MgHgO10 in C2/m by MACE-MPA-0 (machine-learned potential) (remark: doubtful: it includes the strain energy of another functional's geometry) → ΔE_f -0.30 eV/atom
Y3AlN4 in P3m1 by PET-OMat-S (machine-learned potential) → ΔE_f -1.42 eV/atom
ZrTaC2 in R-3m by r²SCAN (remark: doubtful: it includes the strain energy of another functional's geometry) → ΔE_f -0.96 eV/atom
HfMoN2 in P-6m2 by GGA-PBEsol → ΔE_f -1.13 eV/atom
NbTiS4 in P-3m1 by r2SCAN+rVV10 (remark: doubtful: it includes the strain energy of another functional's geometry) → ΔE_f -1.39 eV/atom
wurtzite SiGe by MACE-MPA-0 (machine-learned potential) → ΔE_f 0.03 eV/atom
SiGe3O8 in Pmm2 by GGA-PBE → ΔE_f -1.82 eV/atom
MoWO5 in Amm2 by r²SCAN (remark: doubtful: it includes the strain energy of another functional's geometry) → ΔE_f -2.17 eV/atom
ScYAlN3 in I4mm by PET-MAD-S 1.6+D3(BJ) (machine-learned potential) → ΔE_f -1.73 eV/atom
MgAl2O4 spinel in Fd-3m by LDA (remark: doubtful: it includes the strain energy of another functional's geometry) → ΔE_f -3.51 eV/atom; vs measured: formation enthalpy -553.1 kcal/mol (spinel, 298.15 K, equilibrium)
SbGa3PAs3 in Pm by PBE+D3(BJ) (remark: doubtful: it includes the strain energy of another functional's geometry) → ΔE_f -0.09 eV/atom
SnV4O12 in C2 by PBE+U → ΔE_f -2.23 eV/atom
Ba2GdSbO6 in Fm-3m by MACE-MPA-0+D3(BJ) (machine-learned potential) → ΔE_f -2.91 eV/atom
Ga4O4TeSe in Cmmm by r²SCAN → ΔE_f -1.01 eV/atom
Ba2ZrFeO6 in Fm-3m by revPBE (remark: doubtful: it includes the strain energy of another functional's geometry) → ΔE_f -2.37 eV/atom
Li4Sc5Cr2 in Pbam by GGA-PBE → ΔE_f 0.30 eV/atom
Ge2Sc2Te5 in P-3m1 by GGA-PBE (remark: doubtful: it includes the strain energy of another functional's geometry) → ΔE_f -0.68 eV/atom
VNbMo2O10 in P4mm by LAK (remark: doubtful: it includes the strain energy of another functional's geometry) → ΔE_f -2.45 eV/atom
Pb3Si5Ge8 in Pmm2 by r²SCAN (remark: doubtful: it includes the strain energy of another functional's geometry) → ΔE_f 0.19 eV/atom
LuTiSO6 in P312 by revPBE (remark: doubtful: it includes the strain energy of another functional's geometry) → ΔE_f -1.91 eV/atom
rock salt silver(I) chloride in Fm-3m, P21/m starting geometry by SevenNet-l3i5 (machine-learned potential) → ΔE_f -0.46 eV/atom; vs measured: formation enthalpy -127.1 kJ/mol (298 K)
In5P3As2 in R3m by GGA-PBEsol → ΔE_f -0.19 eV/atom
YSc2In2N5 in Cmmm by r²SCAN → ΔE_f -1.21 eV/atom
TiTaCo6 in P4/mmm by GGA-PBEsol → ΔE_f -0.28 eV/atom
CrAl4B10 in P6/mmm by GGA-PBE → ΔE_f -0.09 eV/atom
FeBi2SnO6 in Cm by LDA (remark: not the ground state; doubtful: it includes the strain energy of another functional's geometry) → ΔE_f -1.27 eV/atom
PbCaZr2O6 in P4/mmm by LDA → ΔE_f -3.08 eV/atom
Li4Au2PbSn in R3m by MACE-MPA-0 (machine-learned potential) → ΔE_f -0.47 eV/atom
TiHf2NbO8 in P2 by vdW-DF-cx (remark: doubtful: it includes the strain energy of another functional's geometry) → ΔE_f -3.30 eV/atom
Al2YLuO6 in Pm by GGA-PBE → ΔE_f -3.26 eV/atom
Si3Ge2Sn in P3m1 by GGA-PBEsol → ΔE_f 0.08 eV/atom
GeC in P63/mmc by PBE+D3(BJ) → ΔE_f 0.85 eV/atom